Relaxed structures from a DFT study of Ag on Al's site in ScAl7N8 (Cm)

They can include metastable forms and reference structures, such as a clean host or a free molecule. Learned potentials proposed many of the starting structures, and made any amorphous part.

A periodic cell (AgAl55N64Sc8, charge -1, atomic moments summing to 0.7 μB), relaxed in r2SCAN:
128
Lattice="-10.0372 -6.3218 -0.0035 10.0372 -6.3218 0.0035 0.0141 -6.3218 10.9645" pbc="T T T"
N -2.957 -9.471 0.007
Al 0.038 -9.497 0.025
N 1.971 -9.491 0.006
Sc -5.042 -9.439 0
N -2.576 -6.321 0.01
N 2.009 -6.321 0.002
Al 5.03 -6.321 0.029
N 6.988 -6.322 0.018
Sc -5.042 -3.204 0.002
N -2.957 -3.172 0.007
N 1.971 -3.153 0.006
Al 0.038 -3.146 0.025
Al -2.485 -11.044 0.943
Al 2.523 -7.884 0.933
Al 7.552 -7.92 0.946
Al 2.523 -4.758 0.933
Al 2.49 -11.086 0.959
N -0.6 -10.978 0.991
N -0.521 -8.046 1.022
Al -7.549 -7.879 0.955
Al -2.4 -7.928 0.958
N 4.422 -7.818 0.976
N 4.422 -4.824 0.976
Al -2.4 -4.715 0.959
N -0.521 -4.597 1.022
N -0.6 -1.665 0.991
N -5.718 -7.918 1.131
N -5.717 -4.724 1.133
Al 5.033 -7.893 2.743
Al 5.033 -4.75 2.742
N -3.093 -11.072 2.755
N 1.894 -11.056 2.779
Al 0 -11.049 2.757
N -8.143 -7.909 2.775
Al -4.979 -7.875 2.793
N -3.072 -7.882 2.758
Al 0.057 -7.931 2.764
N 1.958 -7.922 2.768
N 6.945 -7.893 2.758
Al -4.979 -4.766 2.793
N -3.071 -4.761 2.758
Al 0.057 -4.713 2.764
N 1.958 -4.721 2.769
Al 0 -1.594 2.757
N 4.4 -6.321 3.544
Al -2.517 -9.48 3.643
N -0.639 -9.483 3.555
Al 7.521 -9.485 3.646
N -5.652 -6.321 3.586
Al 2.519 -6.322 3.644
N -0.638 -3.16 3.555
Al -2.466 -12.643 3.659
N -0.555 -12.643 3.668
Al 2.494 -12.643 3.65
Al -7.456 -9.469 3.656
N -5.539 -9.48 3.675
Al 2.582 -9.496 3.659
N 4.498 -9.484 3.679
Al -2.425 -6.322 3.658
N -0.506 -6.322 3.665
N -2.967 -12.644 5.483
Al 0.024 -12.644 5.508
N 1.976 -12.644 5.506
Sc 5.022 -12.644 5.508
N -7.975 -9.476 5.476
Al -4.981 -9.468 5.502
N -3.031 -9.476 5.497
Sc -0.005 -9.48 5.48
N 2.062 -9.489 5.479
Al 5.057 -9.497 5.505
N 7.006 -9.49 5.501
Sc 10.033 -9.486 5.484
N -2.945 -6.322 5.482
Al 0.04 -6.322 5.516
N 1.996 -6.322 5.502
Sc 4.994 -6.322 5.496
Al -2.469 -14.211 6.423
Al 2.554 -14.238 6.428
Al -2.469 -11.076 6.423
Al 7.57 -11.078 6.434
Al -7.48 -11.04 6.426
Al 2.554 -11.049 6.428
N -5.603 -10.934 6.426
N 4.434 -8.031 6.429
Al -2.467 -7.888 6.431
Al 2.557 -7.926 6.429
N -0.586 -14.137 6.457
N -0.586 -11.15 6.457
N 4.436 -10.974 6.479
N -5.601 -7.992 6.475
N -0.589 -7.807 6.469
N -0.589 -4.837 6.468
N -3.07 -14.237 8.23
Al 0.052 -14.215 8.213
N 1.952 -14.22 8.233
N -8.126 -11.064 8.222
N -3.07 -11.051 8.23
Al 0.052 -11.073 8.213
N 1.952 -11.068 8.233
Al -4.991 -11.048 8.187
Al 5.038 -11.041 8.243
N 6.95 -11.046 8.244
Al -4.999 -7.925 8.24
N -3.087 -7.92 8.241
Al 0.019 -7.888 8.228
N 1.911 -7.903 8.225
Al 5.046 -7.919 8.189
Al 0.02 -4.756 8.228
N -5.634 -12.646 8.836
N -0.561 -12.644 8.96
N -5.645 -9.495 9.021
N 4.391 -9.472 9.024
N -0.644 -6.322 9.015
Al -2.442 -15.794 9.144
N -0.526 -15.801 9.143
Al 2.511 -15.816 9.12
Al -7.461 -12.645 9.102
Al -2.443 -12.644 9.1
N 4.484 -12.644 9.149
Al 7.513 -12.644 9.124
Al -2.442 -9.494 9.144
N -0.526 -9.486 9.144
Al 2.51 -9.472 9.119
Al 2.553 -12.644 9.153
N -7.996 -12.643 10.943
Ag -4.849 -12.644 10.94
Sc -0.128 -12.643 10.96
Sc 10.015 -12.643 10.954

A periodic cell (AgAl55N64Sc8, charge +1, atomic moments summing to 0.7 μB), relaxed in r2SCAN:
128
Lattice="-10.0372 -6.3218 -0.0035 10.0372 -6.3218 0.0035 0.0141 -6.3218 10.9645" pbc="T T T"
N -2.932 -9.49 0.003
Al 0.015 -9.48 0.023
N 1.969 -9.48 0.017
N 2.072 -6.322 0.002
Al 5.053 -6.322 0.029
N 6.998 -6.322 0.017
N -2.932 -3.153 0.003
Al 0.015 -3.162 0.022
N 1.969 -3.164 0.017
Al -2.448 -11.067 0.939
Al 2.56 -7.886 0.946
Al 7.589 -7.897 0.943
Al 2.56 -4.758 0.946
N -0.551 -11.002 0.972
Al 2.527 -11.016 1.003
N -0.593 -7.99 0.989
Al -7.511 -7.95 0.998
Al -2.473 -7.933 0.963
N 4.444 -7.816 0.98
N 4.444 -4.827 0.979
Al -2.473 -4.709 0.963
N -0.592 -4.653 0.988
N -0.55 -1.639 0.971
N -5.664 -7.976 1.172
N -5.663 -4.668 1.175
Al -4.979 -11.079 2.742
N -3.068 -11.075 2.748
Al 0.038 -7.919 2.75
Al 5.058 -7.886 2.746
Al 0.039 -4.724 2.75
Al 0.016 -11.054 2.76
N 1.914 -11.057 2.783
Al -10.021 -7.911 2.756
N -8.123 -7.909 2.779
Al -4.952 -7.887 2.849
N -3.063 -7.882 2.773
N 1.947 -7.921 2.755
N 6.969 -7.89 2.752
N -3.063 -4.761 2.773
N 1.947 -4.723 2.755
Al 5.086 -11.076 2.854
N -0.624 -9.482 3.536
N 4.402 -6.321 3.536
N -0.623 -3.161 3.535
Al -2.499 -9.487 3.641
Al 7.539 -9.478 3.645
N -5.64 -6.321 3.587
Al 2.517 -6.322 3.636
Al -2.445 -12.644 3.66
N -0.532 -12.643 3.674
Al 2.507 -12.644 3.665
Al -7.458 -9.482 3.666
N -5.536 -9.494 3.682
Al 2.58 -9.483 3.669
N 4.501 -9.471 3.686
Al -2.414 -6.322 3.674
N -0.503 -6.321 3.666
N -2.959 -12.644 5.482
Al 0.043 -12.644 5.516
N 1.992 -12.644 5.513
Sc 5.021 -12.644 5.524
N -7.981 -9.473 5.478
Al -4.965 -9.468 5.504
N -3.015 -9.478 5.495
Sc -0.012 -9.484 5.478
N 2.056 -9.493 5.481
Al 5.072 -9.497 5.507
N 7.022 -9.488 5.499
Sc 10.026 -9.482 5.481
N -2.946 -6.322 5.487
Al 0.048 -6.322 5.513
N 2.002 -6.322 5.497
Sc 5.003 -6.322 5.481
Al -2.453 -14.21 6.414
Al 2.554 -14.24 6.435
Al -2.453 -11.077 6.414
Al 7.581 -11.081 6.434
Al -7.486 -11.035 6.407
Al 2.554 -11.048 6.435
N -5.607 -10.939 6.424
N 4.43 -8.027 6.426
Al -2.456 -7.885 6.431
Al 2.551 -7.932 6.41
N -0.575 -14.13 6.472
N -0.575 -11.158 6.472
N 4.441 -10.965 6.485
N -5.596 -8.001 6.482
N -0.577 -7.805 6.472
N -0.576 -4.839 6.472
N -3.064 -14.253 8.224
Al 0.037 -14.207 8.23
N 1.944 -14.209 8.246
N -8.107 -11.063 8.222
Al 0.037 -11.081 8.23
N 1.944 -11.08 8.246
Al 5.06 -11.051 8.24
N 6.972 -11.052 8.247
Al -4.957 -10.987 8.151
N -3.064 -11.035 8.224
Al 5.08 -7.981 8.154
Al -4.978 -7.916 8.237
N -3.066 -7.914 8.244
Al 0.027 -7.891 8.226
N 1.93 -7.904 8.225
Al 0.028 -4.753 8.226
N -5.577 -12.647 8.77
Al -7.452 -12.645 9.017
N -0.629 -12.644 9.031
N -5.639 -9.489 9.027
N 4.397 -9.479 9.029
Al -2.421 -15.808 9.137
N -0.512 -15.803 9.143
Al 2.511 -15.802 9.124
Al -2.511 -12.644 9.08
Al 2.591 -12.644 9.141
N 4.506 -12.644 9.148
Al 7.544 -12.644 9.139
Al -2.421 -9.479 9.137
N -0.512 -9.485 9.143
Al 2.51 -9.486 9.123
N -0.598 -6.322 9.056
Sc -9.913 -12.642 10.943
N -7.729 -12.644 10.935
Ag -5.189 -12.639 10.865
Sc -4.982 -15.806 10.952
N -2.971 -12.642 10.955
Sc 0.021 -12.643 10.96
Sc -4.982 -9.482 10.954

A periodic cell (AgAl55N64Sc8, charge +3, atomic moments summing to 0.7 μB), relaxed in r2SCAN with forces of up to 0.14 eV/Å left:
128
Lattice="-10.0372 -6.3218 -0.0035 10.0372 -6.3218 0.0035 0.0141 -6.3218 10.9645" pbc="T T T"
N -2.954 -9.466 0.014
N 2.051 -9.505 0.017
Sc -5.069 -9.322 0.044
N 2.057 -6.35 0.004
N -2.584 -6.31 0
Al 5.086 -6.309 0.006
N 7.113 -6.313 0.017
Sc -5.088 -3.3 0.044
N -3.009 -3.173 0.006
N -7.834 -6.384 0.087
N -6.484 -6.306 0.795
Al -2.443 -11.031 0.928
Al 2.578 -7.876 0.945
N 4.49 -7.855 0.938
Al 7.568 -7.941 0.947
Al 2.559 -4.809 0.936
N 4.473 -4.774 0.934
N -0.317 -10.99 0.974
Al 1.853 -11.024 1.033
N -0.51 -8.034 1.004
Al -2.37 -7.922 0.951
Al -2.379 -4.701 0.952
N -0.528 -4.619 1.029
N -0.534 -1.71 0.997
Al -7.84 -8.111 1.061
N -6.014 -7.6 1.112
Al -4.964 -11.062 2.712
N -3.038 -11.063 2.723
N -3.12 -7.866 2.707
Al 5.08 -7.864 2.722
N -3.07 -4.747 2.741
Al 0.078 -7.922 2.755
N 1.982 -7.923 2.758
N 6.981 -7.888 2.751
Al 9.992 -7.931 2.821
Al -5.008 -7.822 2.808
Al 0.069 -4.723 2.768
N 1.974 -4.729 2.759
Al -0.047 -11.045 2.86
N 1.881 -11.045 2.853
N -8.19 -7.936 2.857
Al 5.174 -11.076 3.078
N -0.658 -9.453 3.544
N 4.428 -6.307 3.509
Al -2.53 -9.46 3.633
N 4.498 -9.471 3.632
N -5.538 -9.445 3.613
N -5.671 -6.278 3.574
Al 2.539 -6.321 3.643
N -0.641 -3.188 3.569
Al -2.464 -12.636 3.67
N -0.558 -12.648 3.69
Al 2.466 -12.648 3.688
Al -7.459 -9.504 3.694
Al 2.577 -9.47 3.681
Al 7.546 -9.46 3.664
Al -2.405 -6.34 3.654
N -0.503 -6.329 3.653
N 1.999 -12.652 5.527
N -2.966 -12.64 5.479
Al 0.039 -12.647 5.535
N -7.959 -9.49 5.495
Al -4.969 -9.467 5.49
N -3.033 -9.47 5.473
Sc 0.001 -9.471 5.476
N 2.078 -9.489 5.485
Al 5.073 -9.481 5.546
N 7.002 -9.484 5.493
N -2.966 -6.319 5.457
Al 0.053 -6.324 5.508
N 2.013 -6.327 5.499
Sc 5.002 -6.316 5.481
Sc 0.01 -3.171 5.492
Sc 5.003 -12.664 5.559
Al 2.565 -14.253 6.445
Al -2.455 -14.204 6.418
Al -2.454 -11.068 6.402
Al 7.574 -11.078 6.421
Al -7.468 -11.049 6.42
Al 2.565 -11.048 6.438
N -5.593 -10.932 6.423
N 4.437 -8.017 6.446
Al -2.465 -7.888 6.413
Al 2.561 -7.928 6.423
N -0.574 -14.14 6.463
N -0.57 -11.143 6.453
N 4.453 -10.964 6.494
N -5.592 -8.016 6.499
N -0.587 -7.806 6.455
N -0.585 -4.845 6.461
N -3.053 -14.229 8.232
Al 0.078 -14.213 8.206
N -8.111 -11.074 8.243
N -3.049 -11.053 8.213
Al 0.072 -11.075 8.204
N 1.977 -11.076 8.24
Al -4.951 -11.035 8.161
N 6.974 -11.041 8.238
N -3.066 -7.916 8.23
Al 0.017 -7.913 8.201
N 1.918 -7.917 8.24
Al 5.081 -7.92 8.188
Al 0.026 -4.751 8.208
N 1.981 -14.235 8.252
Al 5.067 -11.035 8.264
Al -4.967 -7.923 8.257
N -5.619 -12.633 8.856
Al -7.438 -12.661 9.003
N -0.524 -12.645 8.971
N -0.611 -6.331 8.993
Al -2.436 -15.792 9.13
N -0.512 -15.8 9.132
Al 2.55 -15.82 9.107
Al 2.591 -12.652 9.149
Al -2.387 -12.637 9.055
Al 7.537 -12.642 9.088
N -5.59 -9.5 9.084
Al -2.451 -9.493 9.126
N -0.533 -9.493 9.139
Al 2.53 -9.497 9.114
N 4.431 -9.458 9.087
N 4.525 -12.642 9.152
Ag -4.625 -12.408 10.76
Al 0.053 -15.745 10.922
Sc -0.076 -6.406 10.897
Sc -0.059 -12.635 10.954
N 1.958 -9.563 10.955
Al 0.022 -9.538 10.953

A periodic cell (AgAl27N32Sc4, charge +4), relaxed in r2SCAN with forces of up to 0.78 eV/Å left:
64
Lattice="-5.0116 6.3218 5.4805 5.0116 6.3218 -5.4805 -5.0257 6.3218 -5.484" pbc="T T T"
Al 0.017 11.035 -8.029
Al -2.485 9.412 -7.263
N -0.625 9.432 -7.344
Al -2.432 12.664 -7.267
Al -2.518 15.79 -7.299
N -0.547 12.623 -7.243
N -3.118 6.307 -5.453
N -3.058 9.481 -5.452
N -2.976 12.642 -5.464
Al -4.99 15.731 -5.497
N -3.022 15.784 -5.452
Sc 4.745 6.379 -5.428
Sc -0.005 9.416 -5.401
N 2.079 9.446 -5.448
Al -4.964 9.461 -5.44
Sc -5.044 12.652 -5.417
Ag 0.49 6.396 -4.965
Al -2.447 11.071 -4.563
Al -2.439 14.196 -4.552
Al -2.59 7.865 -4.483
N -5.619 10.946 -4.503
N -0.587 11.148 -4.514
N -5.642 14.331 -4.495
Al 2.666 7.984 -4.449
N -5.517 8.073 -4.376
N -5.326 17.223 -4.405
N -0.757 7.869 -4.326
Al -4.854 10.711 -2.897
Al -0.001 10.99 -2.775
Al -4.895 14.431 -2.849
N 2.008 4.718 -2.713
Al 0.012 7.89 -2.652
N 1.932 7.88 -2.696
N -3.048 11.038 -2.707
N -3.045 14.2 -2.705
N -3.084 4.706 -2.648
Al -4.962 7.861 -2.618
N -3.095 7.892 -2.644
Al 0.204 4.737 -2.363
N -0.437 12.648 -2.006
N -5.624 12.651 -2.041
N -0.599 6.272 -1.911
Al -2.369 12.615 -1.884
N -0.523 3.147 -1.826
Al -2.441 3.151 -1.779
Al -2.501 6.302 -1.803
N -5.62 9.446 -1.831
Al -2.455 9.446 -1.768
N -0.554 9.474 -1.778
Al -8.137 12.611 -1.824
N -5.728 12.103 -1.018
N -3.017 6.311 0.048
N -2.478 12.587 0.045
Al -4.962 6.338 0.057
N -2.997 9.516 0.057
Sc -5.085 9.69 0.08
N -5.566 7.922 0.924
Al -2.485 4.715 0.957
Al -2.503 7.906 0.951
Al -8.244 11.049 0.986
Al -2.273 10.955 1.007
Al -4.981 7.944 2.679
N -3.109 4.684 2.756
N -3.086 7.898 2.76

A periodic cell (AgAl55N64Sc8, charge +4), relaxed in r2SCAN with forces of up to 0.44 eV/Å left:
128
Lattice="-10.0372 -6.3218 -0.0035 10.0372 -6.3218 0.0035 0.0141 -6.3218 10.9645" pbc="T T T"
Al 0.087 -9.462 0.034
N 2.002 -9.461 0.004
N -3.048 -9.443 0.011
N -2.63 -6.365 0.008
N -8.185 -6.277 0.005
N 2.099 -6.306 0.003
Al 5.113 -6.299 0.02
N 7.172 -6.324 0.01
Sc 9.728 -6.227 0.044
Sc -5.005 -3.182 0.035
N -2.894 -3.178 0.015
N 2.036 -3.139 0.004
Sc -5.114 -9.296 0.064
Ag -4.649 -6.308 0.545
Al -8.254 -7.873 0.937
Al 2.589 -7.87 0.945
Al 2.583 -4.757 0.941
N 4.509 -4.746 0.931
Al 2.442 -11.054 0.967
Al -2.508 -10.982 0.971
N -0.627 -10.871 1.034
Al -2.334 -7.962 0.956
N -0.492 -8.019 1.022
Al 7.617 -7.956 0.969
N 4.498 -7.781 0.972
Al -2.343 -4.715 0.969
N -0.49 -4.649 1.002
N -0.381 -1.705 1.003
N -5.766 -4.708 1.129
Al -4.96 -11.077 2.723
N -3.033 -7.892 2.746
Al 5.084 -7.869 2.739
N -3.07 -4.757 2.74
N -3.073 -11.072 2.767
Al 0.017 -11.019 2.78
N 1.903 -11.04 2.788
Al 5.053 -11.027 2.806
N -8.119 -7.902 2.778
Al 0.092 -7.916 2.77
N 1.99 -7.907 2.759
N 7.008 -7.89 2.75
Al 0.093 -4.721 2.76
N 1.995 -4.714 2.751
Al -0.016 -14.241 2.857
Al -4.827 -7.866 3.084
N -5.64 -6.326 3.529
N 4.428 -6.301 3.525
Al 2.492 -12.625 3.639
Al -7.453 -9.47 3.64
N -5.531 -9.464 3.614
N -0.613 -9.457 3.57
Al 2.541 -6.316 3.639
N -0.625 -3.184 3.561
Al -2.433 -12.637 3.664
N -0.526 -12.628 3.68
Al -2.465 -9.512 3.661
Al 2.593 -9.473 3.658
Al 7.538 -9.486 3.654
N 4.518 -9.45 3.682
Al -2.385 -6.288 3.664
N -0.487 -6.311 3.655
N -2.942 -12.647 5.481
Al 0.073 -12.636 5.519
N 2.038 -12.633 5.503
Sc 4.993 -12.6 5.525
Sc -10.001 -9.486 5.472
N -7.928 -9.47 5.463
Al -4.972 -9.472 5.495
N -3.038 -9.493 5.49
Sc 0.038 -9.484 5.476
N 2.103 -9.479 5.485
Al 5.067 -9.483 5.484
N 7.006 -9.47 5.501
N -2.976 -6.319 5.46
Al 0.054 -6.321 5.499
N 2.01 -6.316 5.498
Sc 5.034 -6.323 5.461
Al -2.408 -14.206 6.392
Al 2.583 -14.235 6.43
Al -2.426 -11.089 6.401
Al 7.569 -11.068 6.404
Al -7.479 -11.044 6.401
N -5.595 -10.954 6.413
Al 2.583 -11.033 6.437
Al -2.471 -7.891 6.392
Al 2.548 -7.909 6.418
N -0.599 -7.811 6.429
N -0.596 -4.829 6.434
N -0.54 -14.136 6.46
N -0.558 -11.153 6.464
N 4.477 -10.93 6.522
N -5.555 -7.99 6.473
N 4.431 -7.999 6.454
Al 5.206 -8.266 8.037
Al -4.896 -10.824 8.071
Al -0.018 -17.304 8.166
N -3.049 -14.242 8.229
Al 0.088 -14.204 8.215
N 1.988 -14.214 8.238
N -3.07 -11.076 8.24
Al 0.088 -11.101 8.203
N 1.989 -11.076 8.244
N 7.014 -11.054 8.248
N -8.125 -11.033 8.205
Al -0.016 -7.979 8.158
Al -4.945 -7.902 8.239
N -3.025 -7.927 8.235
N 1.9 -7.931 8.217
Al 5.102 -11.108 8.271
N -5.627 -12.559 8.872
N -0.547 -12.648 8.988
N -5.61 -9.477 9.044
N -0.444 -6.321 8.973
Al 2.532 -15.797 9.131
Al -2.399 -12.66 9.093
Al 7.598 -12.654 9.076
Al -8.228 -12.64 9.116
Al -2.414 -9.501 9.147
N -0.514 -9.522 9.124
Al 2.525 -9.489 9.11
N 4.443 -9.534 9.094
Al -2.418 -15.805 9.175
N -0.52 -15.78 9.165
N 4.549 -12.662 9.164
Al 2.614 -12.649 9.151
N -5.729 -13.178 9.86
Al 0.036 -9.558 10.931
Sc 0.016 -12.667 10.958

A periodic cell (AgAl27N32Sc4, charge +2, atomic moments summing to 1.4 μB), relaxed in r2SCAN with forces of up to 0.51 eV/Å left:
64
Lattice="-5.0116 6.3218 5.4805 5.0116 6.3218 -5.4805 -5.0257 6.3218 -5.484" pbc="T T T"
Al 0.016 11.017 -8.053
N -0.634 9.433 -7.351
Al -2.493 9.42 -7.272
N -0.539 12.618 -7.263
Al -2.425 12.667 -7.265
Al -2.522 15.793 -7.311
N -3.101 6.33 -5.468
Sc 4.786 6.378 -5.52
N 2.082 9.45 -5.459
N -3.06 9.492 -5.461
N -2.963 12.648 -5.458
Al -5.003 15.719 -5.459
N -3.033 15.788 -5.453
N 2.527 6.278 -5.434
Sc -0.008 9.428 -5.402
Al -4.966 9.474 -5.437
Sc -5.035 12.653 -5.407
Ag 0.455 6.332 -4.823
Al -2.571 7.875 -4.489
Al 2.656 7.96 -4.475
N -5.622 10.947 -4.517
Al -2.451 11.067 -4.539
N -0.582 11.168 -4.507
Al -2.442 14.21 -4.529
N -5.65 14.31 -4.45
N -5.522 8.049 -4.425
N -5.333 17.237 -4.419
N -0.758 7.954 -4.297
Al -4.965 10.876 -2.817
Al 0.017 11.056 -2.751
N -3.077 4.709 -2.663
N 2.012 4.73 -2.711
Al -4.956 7.856 -2.672
N 1.934 7.882 -2.696
N -3.093 11.036 -2.716
N -3.084 14.208 -2.705
Al -4.971 14.28 -2.732
N -3.092 7.89 -2.647
Al 0.005 7.93 -2.645
Al 0.187 4.747 -2.409
N -5.703 12.554 -1.992
N -0.569 12.668 -2.047
N -0.598 6.29 -1.903
N -5.639 9.394 -1.909
Al -2.437 12.618 -1.872
Al -2.445 3.138 -1.796
N -0.521 3.151 -1.836
Al -2.502 6.308 -1.808
Al -2.463 9.471 -1.79
N -0.549 9.507 -1.751
Al -7.694 12.616 -1.822
N -5.59 11.794 -0.9
N -3.027 6.317 0.04
N -2.991 9.52 0.044
Sc -5.103 9.734 -0.007
Al -4.977 6.359 0.052
Al -2.483 4.716 0.95
N -5.573 7.943 0.917
Al -2.514 7.917 0.954
Al -2.275 10.979 0.985
Al -8.219 11.075 0.96
Al -4.971 7.914 2.68
N -3.1 4.705 2.757
N -3.088 7.892 2.763

A periodic cell (AgAl27N32Sc4, charge +3, atomic moments summing to 0.7 μB), relaxed in r2SCAN with forces of up to 0.54 eV/Å left:
64
Lattice="-5.0116 6.3218 5.4805 5.0116 6.3218 -5.4805 -5.0257 6.3218 -5.484" pbc="T T T"
Al 0.015 11.026 -8.045
Al -2.49 9.415 -7.272
N -0.631 9.435 -7.347
N -0.547 12.625 -7.26
Al -2.43 12.66 -7.267
Al -2.522 15.792 -7.311
N -3.121 6.318 -5.459
Sc 4.776 6.372 -5.505
N 2.072 9.445 -5.459
N -3.057 9.485 -5.462
N -2.968 12.642 -5.462
Al -5.001 15.716 -5.478
N -3.033 15.782 -5.457
Sc -0.02 9.425 -5.398
Al -4.962 9.467 -5.436
Sc -5.04 12.651 -5.408
Ag 0.536 6.455 -4.887
Al -2.603 7.871 -4.481
Al 2.683 7.986 -4.471
N -5.623 10.94 -4.522
Al -2.449 11.064 -4.549
N -0.581 11.16 -4.512
Al -2.445 14.202 -4.538
N -5.656 14.316 -4.471
N -5.508 8.048 -4.409
N -5.325 17.227 -4.418
N -0.781 7.903 -4.304
Al -4.928 10.852 -2.846
Al 0.018 11.043 -2.759
Al -4.966 14.323 -2.775
N -3.082 4.703 -2.659
N 2.003 4.721 -2.721
N 1.926 7.873 -2.714
N -3.072 11.028 -2.721
N -3.087 14.198 -2.706
Al -4.962 7.871 -2.644
N -3.098 7.891 -2.638
Al -0.008 7.913 -2.636
Al 0.197 4.731 -2.357
N -5.619 12.531 -2.019
N -0.539 12.659 -2.041
N -0.599 6.276 -1.906
N -5.632 9.437 -1.873
Al -2.413 12.608 -1.893
Al -2.449 3.134 -1.795
N -0.523 3.137 -1.829
Al -2.506 6.302 -1.807
Al -2.463 9.465 -1.786
N -0.55 9.497 -1.768
Al -7.78 12.614 -1.815
N -5.677 12.01 -0.851
N -3.027 6.312 0.04
N -2.998 9.518 0.046
Sc -5.1 9.717 0.033
N -2.476 12.576 0.036
Al -4.974 6.352 0.05
Al -2.484 4.715 0.946
N -5.571 7.936 0.922
Al -2.518 7.91 0.948
Al -2.263 10.956 0.991
Al -8.242 11.056 0.971
Al -4.969 7.912 2.684
N -3.093 4.705 2.757
N -3.081 7.887 2.765

A periodic cell (AgAl55N64Sc8, charge +3, atomic moments summing to 0.7 μB), relaxed in r2SCAN:
128
Lattice="-10.0372 -6.3218 -0.0035 10.0372 -6.3218 0.0035 0.0141 -6.3218 10.9645" pbc="T T T"
Al 0.073 -9.465 0.032
N 1.986 -9.459 0.006
Sc 5.025 -9.491 0.035
N -3.051 -9.446 0.005
Sc -5.123 -9.271 0.018
N -2.64 -6.36 0.019
N -8.127 -6.274 0.001
N 2.078 -6.301 0.005
Al 5.088 -6.288 0.026
N 7.106 -6.318 0.017
N -2.895 -3.165 0.017
Ag -4.678 -6.36 0.623
Al -8.224 -7.868 0.927
Al 2.572 -7.87 0.945
Al 2.575 -4.749 0.939
N 4.49 -4.722 0.933
Al -2.515 -10.999 0.959
Al 2.47 -11.042 0.973
N -0.633 -10.889 1.022
Al -2.348 -7.965 0.956
N -0.505 -8.024 1.024
Al 7.617 -7.929 0.958
N 4.474 -7.771 0.981
Al -2.364 -4.706 0.972
N -0.505 -4.635 1.005
N -0.384 -1.674 0.986
N -5.75 -4.673 1.143
Al -4.97 -11.07 2.721
Al 5.076 -7.86 2.742
N 7.004 -7.886 2.749
N -3.072 -4.753 2.75
Al -0.016 -14.231 2.843
N -3.079 -11.065 2.765
Al 0.012 -11.02 2.771
N 1.902 -11.034 2.79
Al 5.049 -11.006 2.813
N -8.118 -7.897 2.771
N -3.035 -7.893 2.754
Al 0.084 -7.918 2.772
N 1.981 -7.904 2.764
Al 0.084 -4.717 2.758
N 1.986 -4.711 2.752
Al -4.839 -7.866 3.067
N -5.641 -6.319 3.531
N 4.424 -6.293 3.535
Al 2.489 -12.618 3.64
Al -7.458 -9.466 3.64
N -5.536 -9.462 3.628
N -0.613 -9.46 3.574
Al 2.538 -6.313 3.64
N -0.626 -3.173 3.554
Al -2.442 -12.632 3.663
N -0.532 -12.625 3.678
Al -2.468 -9.512 3.667
Al 2.591 -9.466 3.666
Al 7.534 -9.482 3.654
N 4.515 -9.433 3.705
Al -2.389 -6.288 3.669
N -0.489 -6.311 3.658
N -2.953 -12.649 5.483
Al 0.062 -12.634 5.518
N 2.022 -12.631 5.5
Sc 4.998 -12.613 5.522
Sc -10.015 -9.489 5.475
N -7.942 -9.468 5.457
Al -4.974 -9.478 5.513
N -3.04 -9.493 5.497
Sc 0.031 -9.484 5.49
N 2.099 -9.473 5.494
Al 5.069 -9.478 5.51
N 7.013 -9.477 5.503
N -2.97 -6.328 5.466
Al 0.053 -6.324 5.506
N 2.014 -6.318 5.501
Sc 5.02 -6.329 5.479
Al -2.415 -14.21 6.395
Al 2.568 -14.233 6.427
Al -2.445 -11.091 6.418
Al 7.572 -11.078 6.413
Al -7.491 -11.035 6.404
N -5.606 -10.961 6.436
Al 2.574 -11.037 6.434
Al -2.462 -7.894 6.412
Al 2.561 -7.91 6.433
N -0.584 -7.811 6.449
N -0.592 -4.835 6.441
N -0.545 -14.135 6.459
N -0.573 -11.155 6.466
N 4.463 -10.948 6.504
N -5.577 -7.993 6.472
N 4.448 -8.003 6.5
Al -4.938 -10.893 8.127
Al 5.207 -8.233 8.116
N -3.02 -14.265 8.22
Al 0.07 -14.213 8.22
N 1.97 -14.208 8.234
Al 0.071 -11.096 8.206
N 1.969 -11.077 8.238
N 6.98 -11.055 8.241
N -8.149 -11.024 8.199
Al 10.026 -11.037 8.194
Al -4.972 -7.921 8.24
N -3.062 -7.938 8.235
Al 0.008 -7.915 8.198
N 1.924 -7.898 8.239
N -3.087 -11.087 8.251
Al 5.082 -11.126 8.253
N -0.559 -12.648 8.993
N -5.817 -12.483 9.009
N -5.637 -9.485 9.048
N -0.589 -6.319 8.971
Al 2.508 -15.79 9.129
Al -2.417 -12.671 9.1
Al 7.548 -12.659 9.09
Al -7.82 -12.599 9.126
N 4.415 -9.586 9.071
Al -2.424 -9.5 9.142
N -0.515 -9.506 9.121
Al 2.509 -9.493 9.104
Al -2.417 -15.823 9.169
N -0.523 -15.797 9.163
N 4.525 -12.672 9.163
Al 2.593 -12.649 9.15
N -5.325 -13.363 9.717
Sc 9.828 -12.535 10.947
Al 0.022 -9.542 10.931
Sc -0.011 -12.663 10.963
N 2.032 -9.464 10.963
